Simulation summary

r2SCAN+U predicts that Fe$_2$LuO$_4$ (Pm) has a log moment slope with log volume of 0.01 and a hydrostatic bulk modulus of 160 GPa. Experimentally, it has a bulk modulus of 170 GPa (M2 monoclinic Pm high-pressure form, powder, 298 K, high-pressure phase, extrapolated to zero pressure, synchrotron XRD).
r2SCAN gives Zn$_7$PtLa$_2$ (P-4m2) a nearest neighbours (Zn–Zn) of 2.47 Å, a nearest neighbours (Pt–Zn) of 2.54 Å and a nearest neighbours (La–Pt) of 3.28 Å.
r2SCAN predicts that Mg4PtAu2 (R-3m) has an energy of formation of -0.66 eV per atom.
r2SCAN predicts that GaIrMnTa (F-43m) has an electrons per atom (filled shells, Ta 5d) of 3.9, a band centre from the valence band top (filled shells, Ta 5d) of -3.80 eV, an electrons per atom (filled shells, Mn 3d) of 6.1, a band centre from the valence band top (filled shells, Mn 3d) of -1.59 eV, an electrons per atom (filled shells, Ir 5d) of 7.9 and a band centre from the valence band top (filled shells, Ir 5d) of -4.30 eV.